According to RPBE on rescaled r2SCAN geometries, interstitial Cl in TiC [Fm-3m] (Cl takes a site of C and pushes that atom out, under 1 bar of Cl2, if no compound forms) (remark: not checked against measurements; the lowest interstitial has a host atom off its site, which may take a high barrier to reach) has a common logarithm of the equilibrium Cl-to-host atom ratio in solid solution at 100 °C of -56.8, a common logarithm of the equilibrium Cl-to-host atom ratio in solid solution at 400 °C of -33.1 and a common logarithm of the equilibrium Cl-to-host atom ratio in solid solution at 800 °C of -22.1.
At the r²SCAN level, interstitial Cl in Ti2AlN [P63/mmc] (under 1 bar each of HCl and H2, if no compound forms) (remark: not checked against measurements) shows a common logarithm of the equilibrium Cl-to-host atom ratio in solid solution at 100 °C of -45.3, a common logarithm of the equilibrium Cl-to-host atom ratio in solid solution at 400 °C of -27.7 and a common logarithm of the equilibrium Cl-to-host atom ratio in solid solution at 800 °C of -19.4.